{"compound": "Ti2LiC", "space_group": "R-3m", "method": "PET-OMat-S (machine-learned potential)", "bulk modulus [GPa]": 61}
{"compound": "Pt3Co3Fe", "space_group": "Cm", "method": "EAM (force field)", "bulk modulus [GPa]": 209}
{"compound": "Ga2InSb3", "space_group": "Imm2", "method": "PET-OMat-S (machine-learned potential)", "bulk modulus [GPa]": 41}
{"compound": "MgSbTe2Br", "space_group": "C2/m", "system": "on the lattice of MgSbTe2I", "method": "PET-OMAD-S (machine-learned potential)", "bulk modulus [GPa]": 16}
{"compound": "ZnCu2GeTe3Se", "space_group": "P1", "system": "P1 order with 42% unlike pairs", "method": "SevenNet-l3i5 (machine-learned potential)", "bulk modulus [GPa]": 52}
{"compound": "Mo5V2", "space_group": "C2/m", "method": "MACE-MPA-0 (machine-learned potential)", "bulk modulus [GPa]": 293}
{"compound": "V2CaO4", "space_group": "Fd-3m", "method": "SevenNet-0 (machine-learned potential)", "remark": "doubtful: the cell is unstable against strain in DFT", "bulk modulus [GPa]": 133}
{"compound": "Al2GaIn3Sb6", "space_group": "Pmm2", "method": "PET-MAD-S 1.6 (machine-learned potential)", "bulk modulus [GPa]": 46}
{"compound": "C5H4N2O3Se2", "space_group": "P-1", "method": "rVV10", "bulk modulus [GPa]": 21}
{"compound": "AlWTi2", "space_group": "P4/mmm", "method": "optPBE-vdW", "bulk modulus [GPa]": 142}
{"compound": "Pd6ScTe", "space_group": "P4/mmm", "method": "DFT-r2SCAN", "bulk modulus [GPa]": 151}
{"compound": "AlGa2YN4", "space_group": "I-4", "method": "SevenNet-l3i5 (machine-learned potential)", "bulk modulus [GPa]": 149}